{"compound": "cubic Cs2CeCl6", "space_group": "Fm-3m, #225", "method": "PBE", "magnetic moment per atom [μ_B/atom]": 0.0}